First-principles data

tantalum nitride Ta₅N₆ (P6₃/mcm, hexagonal), rhenium at an interstitial site (Reᵢ); RPBE on r2SCAN geometries (remark: not checked against measurements); heat of solution of Re from bulk rhenium 4.62 eV